First-principles data

With r²SCAN+rVV10, we obtain for Ga2TeSe (space group P6_3mc) a net magnetic moment μ of 0.00 Bohr magnetons per atom. Calculations on Sn3Th3Lu2B (space group P6_3/mcm) with r²SCAN yield a bulk modulus of 80 GPa.